reaction Ru(Me-amd)2(CO)2* → Ru(Me-amd)2(CO)* + CO* on Ru(0001) precovered with 7.5 O per nm², 1.59 nm² cell, Me-amd: N,N'-dimethylacetamidinate | harmonic transition-state theory on r²SCAN+rVV10//rev-vdW-DF2 (remark: the same calculation in rev-vdW-DF2 missed its lab check on clean surfaces' barriers; the barrier may be far too high, as the path may not begin at the reactant's lowest pose; may be too fast, as any rise to the separated fragments isn't counted) | log10 k_f(200 °C) in s⁻¹: 4.9 | log10 k_f(300 °C) in s⁻¹: 6.4 | log10 k_f(400 °C) in s⁻¹: 7.4 | log10 γ (reaction probability per gas-phase collision with the surface, no blocking by the layer, 300 °C): 0.0